Calculated properties

A niobium–calcium defect pair (Nb_Hf–Ca_Hf) in monoclinic HfO2 (No. 14) (charge -2, spin 1/2, about C1 symmetry, nucleus: Ca with 7 O at 2.21 to 2.41 Å, part of the defect, 3.26 Å from the atom with the most spin) was studied in HSE06 (remark: the isotropic part lacks core polarization), where its smallest principal ⁴³Ca hyperfine interaction constant by absolute value equals -0.34 MHz, its ⁴³Ca principal hyperfine constant A2 (middle in magnitude) equals -0.37 MHz and its largest principal ⁴³Ca hyperfine interaction constant by absolute value equals -0.82 MHz.